Simulation summary

TASK on r2SCAN geometries gives InSb (F-43m) with Ge replacing 1.56% of the Sb atoms (2.3×10²⁰ cm⁻³) (periodic dopant array, charge state q = 0, cell fixed to the undoped r2SCAN+rVV10 lattice, no SOC) (remark: the same calculation in HSE06 missed its lab check) a rise of the absorption edge (undoped host with as many holes in rigid bands) of 0.271 eV, an optical effective mass (undoped host with as many holes in rigid bands) of 0.352 m_e and a unscreened plasma energy (undoped host with as many holes in rigid bands) of 0.939 eV.
r2SCAN+rVV10 gives monolayer NbOClBr in the NbOI2 structure with alternating Cl and Br bridges and metal–metal dimers across the Cl bridges (in a form with the cell's two metals shifted opposite ways, on its own relaxed lattice) (remark: not checked against measurements) an energy relative to the polar form of 4.66 meV per 8-atom cell.
transition-state theory with Eckart tunneling on CCSD(T)//ωB97X-D3(BJ) predicts that the protonolysis reaction WO(OH)3Cl(g) + H2O(g) → WO(OH)4(g) + HCl(g) (remark: the same calculation in ωB97M-V missed its lab check on rates; its basis overbinds saddles with such heavy atoms, so the barrier is probably too low) has a log10 of the rate constant in cm³ molecule⁻¹ s⁻¹ (100 °C, high-pressure limit) of -15.4, a log10 of the rate constant in cm³ molecule⁻¹ s⁻¹ (200 °C, high-pressure limit) of -15.1, a log10 of the rate constant in cm³ molecule⁻¹ s⁻¹ (300 °C, high-pressure limit) of -14.8 and a log10 of the rate constant in cm³ molecule⁻¹ s⁻¹ (400 °C, high-pressure limit) of -14.6.
DFT-PBEsol gives perovskite CaTiO3 with 1 In for Ti and 1 Nb for Ti in 8 formula units (lowest arrangement found, stress-free, space group P1, pseudocubic axes a ≤ b ≤ c, single domain at 0 K and fixed strain) (remark: the same calculation in r2SCAN+rVV10 missed its lab check; the cell is polar, so this may be a frozen ferroelectric's response; r2SCAN+rVV10 overestimates undoped CaTiO3's permittivity) a mean static permittivity of 140, a static permittivity along a of 206, a static permittivity along b of 118 and a static permittivity along c of 96.5.
r2SCAN ΔSCF gives a Ta atom (bonded to 5 N at 2.17 to 2.27 Å and 1 Ta at 2.85 Å; 2.1 Å from the defect's centre; 4.5 Å into the electrode from the electrode's other outer plane) at an N vacancy (4.4 Å into the electrode from the electrode's outer plane) in a stack of TaN(001)/a-HfO2/TaN(001) stack with 4.8 extra O atoms per nm² (remark: atoms' shifts narrowly missed their lab check; one small model of the interface; the stack has a lower, rebuilt form) a difference of the Ta 4f binding energy from that of gaseous TaF5 (the solid's counted from the Fermi level, and the gas's from the vacuum level) of -12.17 eV and a core-level Ta 4f binding-energy shift (relative to the mean line inside the electrode without the defect) of -0.31 eV.
LAK on r2SCAN geometries gives an O atom (bonded to 4 Zn; 3.29 Å from the defect) at an O vacancy holding one H (charge +1; as H on metal; the missing O was bonded to 4 Zn; nearest metals Zn at 1.9 Å, Zn at 2.0 Å, Zn at 2.0 Å, Zn at 3.0 Å and Zn at 3.5 Å) in non-crystalline In-Zn oxide of metal composition In:Zn = 1:3 (remark: such values missed their lab check; a learned potential made the glass) a quadrupole coupling C_Q of ¹⁷O of 1.26 MHz.
DFT (r2SCAN) predicts that an H atom (of a hydroxyl; nearest O at 0.975 and 1.87 Å; its O has Zn at 1.94 Å (which has 4 O), Zn at 2.05 Å (6 O)) at interstitial H (charge -1; as a hydroxyl; nearest metals Zn at 2.2 Å, Zn at 2.5 Å, Ga at 2.7 Å, Ga at 2.8 Å and Ga at 3.0 Å) in non-crystalline Ga-Zn oxide of metal composition Ga:Zn = 1:1 (remark: such values missed their lab check, which had only other elements; a learned potential made the glass; metals trap two of the electrons) has a quadrupole coupling C_Q of ²H of 0.268 MHz and a field-gradient asymmetry η of 0.03.
r2SCAN molecular dynamics predicts that the recoil ejection of Cl from the surface of clean Al(111) + 7.3 Cl/nm² (single recoil event of 6.661 eV, outermost Cl knocked outward at 0° to the surface normal, 1 Cl-Al bond to the substrate, 0.83 nm² supercell at 0 K) has a gain in potential energy (at 9.02 fs) of 1.08 eV, a gain in potential energy (at 19.54 fs) of 2.46 eV, a gain in potential energy (at 32.09 fs) of 3.54 eV, a gain in potential energy (at 44.57 fs) of 4.20 eV, a gain in potential energy (at 62.09 fs) of 4.69 eV and a gain in potential energy (at 78.56 fs) of 4.90 eV.
r2SCAN with HSE06 band edges gives the point defect Ti_i in MgAl2O4 spinel [Fd-3m, no. 227] (remark: a lower state may be missing; an unsure finite-size correction) a zero phonon line (hole capture at charge +2) of 4.29 eV, a relaxation energy (hole capture at charge +2) of 1.35 eV, a mean phonon energy (hole capture at charge +2) of 85 meV, a lower bound on the Huang Rhys factor (hole capture at charge +2) of 15.9, a classical barrier to nonradiative capture (hole capture at charge +2) of 1.60 eV and an emission width at 300 K (hole capture at charge +2) of 0.83 eV.
r2SCAN+rVV10 predicts that Al-doped antipolar Pbca ZrO2 (Al on 6.25% of cation sites, compensating vacancies on 1.56% of O sites) with the dopants filling adjacent cation planes normal to the polar-phase b axis one after another (σ = 0, Zr30Al2O63 supercell) has a volume per cation site of 33.29 Å³.
HSE06-D3(BJ)//r2SCAN+rVV10 with a CCSD(T) cluster correction predicts that the reaction GeCl3* + H* → GeCl2* + HCl(g) (elimination from an adsorbed fragment; the group's Cl leaves with the other site's H) at the two atoms of one dimer (Si-GeCl3 and Si-H) on otherwise hydrogen-terminated Si(001)-2×1 surface (simulation box cross-sectional area: 2.36 nm2) (remark: not checked against measurements; the path's product lies well above the lowest; the saddle may be that of another motion) has a reverse barrier (from the adsorbed products) of 0.05 eV.
HSE06-D3(BJ)//r2SCAN+rVV10 predicts that the reaction O-WCl4* + ZnEt2 → O-WEtCl3* + ZnEtCl (ligand swap with a co-reactant; following O-H* + WCl5 → O-WCl4* + HCl; the grafted W is bonded to one O and one OH of the surface) on α-cristobalite SiO2(101) surface with a single-silanol density of 4.9 nm⁻² (slab model with a 1.63 nm² lateral cell) (remark: not checked against measurements) has an adsorption energy before reaction (negative if bound) of -0.82 eV, a reaction energy (from the separated reactants to the separated products) of -0.83 eV, a reaction energy (from the separated reactants to the separated products, at the best site found) of -0.79 eV, a reaction energy (from the separated reactants to the adsorbed products, before desorption) of -1.65 eV and a desorption energy of the gaseous product of 0.82 eV.
RPBE on rescaled r2SCAN geometries predicts that a freestanding 1.24 nm thick membrane with (111) surface orientation, made of Cu [Fm-3m, no. 225] (slab of 6 atomic layers, ordered Cl adlayer (9 atoms/nm²) on the top surface, 300 K, transport along [10-1]) (remark: not checked against measurements; the adsorbed atoms are so close that they probably repel and overlap) has a ballistic conductance per width of 15.4 G₀/nm, a ballistic conductance per cross-sectional area of 0.940 ×10¹⁵ S/m², a ratio to the bulk's ballistic conductance per area of 0.840, a ratio to the bulk's conductivity (at the same constant relaxation time) of 0.652 and a ratio to the clean film's ballistic conductance (along the same crystal direction) of 0.823.
PBEsol + non-self-consistent spin-orbit coupling on rescaled r2SCAN geometries predicts that a freestanding 0.42 nm thick membrane with (01-12) surface orientation, made of Pt2Al3 [P-3m1, no. 164] (6-layer slab) has a density of states at the Fermi level of 0.433 states/(eV atom).
HSE06 on r2SCAN geometries predicts that an O atom (bonded to 3 Zn at 1.91 to 1.95 Å) in non-crystalline Ga-Zn oxide of metal composition Ga:Zn = 1:5 (no defects, quench #7) (remark: such values missed their lab check; a learned potential made the glass) has a quadrupole coupling C_Q of ¹⁷O of 2.67 MHz.
LDA on r2SCAN+rVV10 geometries predicts that a short-circuited Ru(0001)/HfO2(111)/Ru(0001) capacitor with a polar Pca2_1 film (6 cation planes thick, hcp Ru strained to fit the film, abrupt single-domain model, polarization counted from cubic fluorite, with 1/2 O removed and 1/2 F added for each outermost cation at its top interface, polarized away from the top interface) (remark: not checked against measurements; includes any change in the interface's reconstruction) has an energy change from the stoichiometric interface (relative to O2 and F2 at 0 K, uncorrected) of 0.11 eV per O replaced.
harmonic transition-state theory on RPBE//rev-vdW-DF2 predicts that the reaction Ru(C6H6)(chd)* + O* → Ru(cyclo[CCHCHCHCHCH])(chd)* + OH* on Ru(0001) (chd: 1,3-cyclohexadiene) (remark: an adsorbate's ring lies on the surface, and has nearly left its metal) has a log10 of the backward rate constant in s⁻¹ (300 °C, per site at unit coverages) of -8.9.
transition-state theory on RPBE//r2SCAN+rVV10 gives the ligand transfer F* + AlCl(CH3)2 → Cl* + AlF(CH3)2, which hands Cl to a top Si atom (originally bonded to 3 N and 1 F) on β-Si3N4(0001) with 6.0 F and 6.0 NH per nm² (1.50 nm² cell) (remark: r2SCAN+rVV10 missed its lab check on barriers; a higher saddle may lie on the way) a log10 of the rate of crossing the barrier in s⁻¹ (from the gas at 1 Torr, per free site, 150 °C) of -21.0, a log10 of the rate of crossing the barrier in s⁻¹ (from the gas at 1 Torr, per free site, 250 °C) of -17.1 and a log10 of the rate of crossing the barrier in s⁻¹ (from the gas at 1 Torr, per free site, 350 °C) of -14.4.
ωB97X-D3(BJ) gives the first-order saddle point on the gas-phase protolysis pathway from TaBr3Cl2 + HCl to TaBr2Cl3 + HBr (via the spin-singlet route) a magnitude of the imaginary frequency of 543 cm-1 and a total Hirshfeld charge on the first reactant's atoms of 0.00 e.
DD-RSH-CAM predicts that the point defect Mn_Al in YAl3N4 [Cm, no. 8] (atomically ordered alloy, substitution at the 2a Wyckoff site, 4 neighbouring N atoms, average site–N distance 1.95 Å) has a distance from the Mn atom to its nearest neighbour, N (charge +3) of 1.88 Å, a displacement of the Mn atom from the lattice site (charge +3) of 0.10 Å, a distance from the Mn atom to its nearest neighbour, N (charge +1) of 1.88 Å, a displacement of the Mn atom from the lattice site (charge +1) of 0.13 Å, a distance from the Mn atom to its nearest neighbour, N (charge 0) of 1.90 Å and a displacement of the Mn atom from the lattice site (charge 0) of 0.08 Å.
DFT-PBEsol gives a single adatom of Sn at a step of type A (square microfacet) on Pd(111) (remark: the same calculation in r2SCAN+rVV10 missed its lab check on metal adatoms) an adsorption energy at the step's foot, from the free atom (negative if bound) of -6.129 eV.
HSE06 ΔSCF on r2SCAN+rVV10 geometries gives a C atom (bonded to O and 3 C) of intact adsorbed tBuOH on amorphous HfO2 with 6.7 OH groups/nm² (surface coverage 0.84 nm⁻²) (remark: its lab check passed, but had no case like this; one small patch, and a learned potential made the glass) a core-level C 1s binding energy (from the vacuum level of the adsorbate-free surface, calibrated to one measured line) of 292.00 eV.
RPBE//r2SCAN+rVV10 predicts that the reaction Ga(CH3)3(g) → Ga(CH3)2* + CH3* (dissociative adsorption; Ga(CH3)2 goes to the As atom and CH3 to the Al atom) at two bonded surface atoms (bare Al and bare As) on clean (110) surface of GaAs (slab model with a 1.35 nm² lateral cell) (remark: not checked against measurements) has a reaction energy (from the separated reactants to the product) of -0.41 eV.
rev-vdW-DF2 gives the reaction SiH3N(CH3)2* → N(CH3)2* + SiH3* on Si-terminated PtSi(011) (axes b < a < c) precovered with 3.8 CH2CHCH2 per nm² (slab area 1.58 × 10⁻¹⁴ cm² per cell) (remark: this method missed its lab check on clean surfaces' barriers; any barrier to entering the layer is left out) an energy of the transition state relative to the gas-phase reactant of -0.09 eV.